According to SOGGA, Lu3ScGe4 (space group Cm) has a volume of 20 Å³/atom.

At the DFT-PBEsol level, a Fe substitutional on Ru in MgRuNi2C (space group #123) (1 in 6) shows a substitution energy of 0.1 eV.

At the DFT-r2SCAN level, a neutral Zn-on-Sn antisite defect (4-fold site) in CaZn2Sn2 (space group #129) (30-atom cell, from the pure elements) (remark: doubtful) shows a formation energy of -0.2 eV.

At the DFT (LDA) level, Te substituting for I in Cd2P3I (space group C2/c) (1 in 6) (remark: doubtful: it includes the strain energy of another functional's geometry) shows a substitution energy of 1.6 eV.